Calculated properties

Crystal & Space group & System & Theory & Remark & Result \\
\hline
a free-standing (110) film of 12 cation layers cut from monoclinic (P21/c) Hf0.5Zr0.5O2 & - & Hf and Zr in alternate planes, bare & r²SCAN+rVV10 & not checked against measurements; the k-mesh can miss a band edge & bulk-based electron affinity of the surface with the higher vacuum level 1.90 eV; depth of the bulk conduction band minimum below vacuum on the lower-vacuum-level side 1.78 eV \\
pristine copper (111) substrate & - & N atom (bonded to 2 F, and to 2 Cu of the surface) of intact adsorbed NF2, 1.14 nm⁻² coverage & PBEsol ΔSCF on r²SCAN+rVV10 geometries & its lab check passed, but had no case like this & N 1s core-level binding energy relative to E_F (calibrated against one experimental peak) 400.83 eV \\
an isolated pair of neutral Cd and Xe atoms & - & lowest electronic state found, relative to the separate atoms & scalar-relativistic CCSD(T) & not checked against measurements & interaction energy at a separation of 1.5 Å 40.22 eV; interaction energy at a separation of 1.6 Å 28.28 eV; interaction energy at a separation of 1.8 Å 14.44 eV; interaction energy at a separation of 2 Å 7.658 eV; interaction energy at a separation of 2.2 Å 4.214 eV; interaction energy at a separation of 2.4 Å 2.391 eV \\
gas-phase Si₂H₆ activation by Pt(CH₂CHCH₂)₂ through oxidative addition to yield Pt(CH₂CHCH₂)₂(SiH₃)₂ & - & - & ωB97M-V//ωB97X-D3(BJ) & - & quantum tunnelling correction factor at 100 °C from the Eckart model for the highest transition state 1; quantum tunnelling correction factor at 200 °C from the Eckart model for the highest transition state 1; quantum tunnelling correction factor at 300 °C from the Eckart model for the highest transition state 1; quantum tunnelling correction factor at 400 °C from the Eckart model for the highest transition state 1 \\
gas-phase dissociative electron attachment e⁻ + Mo(NtBu)2Cl2 → Mo(NtBu)2Cl⁻ + Cl & - & - & PBE0-D3(BJ)//ωB97X-D3(BJ) & not checked against measurements & thermodynamic threshold (T = 0 K) 2.72 eV \\
IrB & Cmcm & - & rev-vdW-DF2 & - & ω_max (no LO–TO splitting) 692 cm-1; E_ZPE 0.064 eV atom⁻¹; vibrational contribution to the molar entropy at 298 K, per mole of formula units 45.1 J/(mol K) \\
amorphous Ga2O3 & - & Ga atom (bonded to 5 O; 3.90 Å from the defect) at an O vacancy holding one H (charge -1; as H on metal; the missing O was bonded to 3 Ga; nearest metals Ga at 1.7 Å, Ga at 1.8 Å, Ga at 2.5 Å, Ga at 3.0 Å and Ga at 3.7 Å) & HSE06 on r²SCAN geometries & such values missed their lab check; a learned potential made the glass; metals trap two of the electrons, and in HSE06 such forms are almost never as stable as charge +1 & ⁷¹Ga QCC (C_Q) -11.6 MHz \\
non-crystalline InGaZnO₄ & - & Ga atom (bonded to 4 O; 3.95 Å from the defect) at interstitial H (charge +1; as a hydroxyl; nearest metals Ga at 2.5 Å, Ga at 2.6 Å, In at 2.6 Å, Ga at 2.9 Å and Zn at 3.1 Å) & LAK on r²SCAN geometries & such values missed their lab check; a learned potential made the glass & ⁷¹Ga QCC (C_Q) 22.9 MHz \\
surface obtained from bare monoclinic ZrO₂(-111) by removing 10.5 O per nm² and filling the vacated sites with S & - & 1.33 nm² supercell & r²SCAN+rVV10 & a rebuilt layer, which a real surface needn't reach; from a provisional projection & bond-averaged S-Zr ICOHP for added S atoms with Zr coordination number 3 -3.61 eV; mean ICOBI per S–Zr bond, added S with 3 Zr neighbours 0.67 \\
CaCoSi & P4/nmm, tetragonal & r2SCAN-relaxed structure & r²SCAN & without dispersion, so weakly bound layers or chains may lie too far apart & (ρ₀λ)_a, constant mean free path 18.2 ×10⁻¹⁶ Ω m²; ρλ along the c axis at constant λ 14.1 ×10⁻¹⁶ Ω m²; resistivity-mean free path product ρλ in the constant-λ approximation (from the orientationally averaged conductivity) 16.6 ×10⁻¹⁶ Ω m² \\
indium arsenide & - & point defect Zr_{In} & r²SCAN+rVV10 with HSE06 band edges + a hydrogenic model with r²SCAN's band mass & spin-orbit coupling matters here, and is left out; less sure for a partly filled d or f shell; this method missed its lab check & (+1/0) charge transition level above the VBM 0.42 eV; (+1/0) charge transition level below the CBM 0.00 eV \\
amorphous 1:4:1 indium-gallium-zinc oxide & - & O atom (neighbours Ga at 1.81 Å (which has 3 O), Ga at 1.92 Å (6 O), Ga at 1.94 Å (5 O); 3.24 Å from the defect) at an O vacancy (charge +1; the missing O was bonded to 1 In, 2 Ga and 1 Zn; nearest metals Ga at 1.7 Å, Zn at 2.0 Å, Ga at 2.3 Å, In at 2.4 Å and Ga at 3.5 Å) & r²SCAN & not checked against measurements; a learned potential made the glass; this form is never the stable one in HSE06 & contact hyperfine parameter for O-17 -27.0 MHz; principal ¹⁷O HFCC (smallest in magnitude) -17.5 MHz; intermediate-magnitude ¹⁷O A-tensor principal component -17.8 MHz; ¹⁷O hyperfine tensor eigenvalue of greatest magnitude -45.7 MHz \\
TaN adsorbed on N-terminated ε-TaN(10-11) & - & - & optB88-vdW//rev-vdW-DF2 & the same calculation in rev-vdW-DF2 missed its lab check & formation energy E_f with respect to solid tantalum and gaseous NH₃ and H₂ -0.61 eV \\
HF adsorbed on bare zinc-blende ZnS(110) & - & undissociated, 0.82 molecules/nm² & r²SCAN+rVV10 & - & E_def,surf 0.12 eV; E_def(adsorbate) 0.04 eV; interaction energy between the deformed adsorbate and the deformed surface -0.80 eV; E_c^nl contribution to E_ads -0.08 eV; ΔZPE of adsorption 0.06 eV; highest adsorbate harmonic frequency 3257 cm-1 \\
an isolated pair of neutral H and B atoms & - & lowest electronic state found, head-on collision, by centre-of-mass energy & scalar-relativistic LDA & not checked against measurements & turning-point distance for a collision energy of 1000 eV 0.0550 Å \\
an isolated pair of neutral P and La atoms & - & lowest electronic state found & scalar-relativistic r²SCAN & - & E(HOMO) at a distance of 2 Å -3.22 eV; E(HOMO) at a distance of 2.2 Å -3.51 eV \\